Formula & Symmetry & Case & Theory & Remark & Result \\
\hline
GaAlCo$_4$Fe$_2$C$_2$ & I4/mmm & - & hybrid DFT (HSE06) & doubtful & volume 11 Å³ per atom \\
AuInSn intermetallic & P2/m & - & DFT-PBEsol & - & lowest optical phonon at the zone centre (negative if imaginary) 34.70 cm⁻¹; electron-phonon coupling constant λ 0.854; electrons' mean free path at 300 K 5.767 nm \\
In3Al2P3As2 & Imm2 & on the lattice of In3Ga2P3As2 & DFT (r2SCAN) & - & lowest optical phonon at the zone centre (negative if imaginary) 53.62 cm⁻¹ \\
LaInGe2 & P-3m1 & - & MACE-MPA-0 (machine-learned potential) & - & formation energy -0.5 eV per atom \\